DFT results

Compound & Space group & Case & Method & Result \\
\hline
NiAl2 & P-3m1 & - & r2SCAN meta-GGA & lowest zone-center optical phonon frequency (negative if imaginary) 175.8 cm-1 \\
rhombohedral SrMgSe$_{2}$ & R$\bar{3}$m & biaxially strained by -2.25% in the (0001) plane & PET-MAD-S 1.6 (machine-learned potential) & volume 25 Å³ per atom \\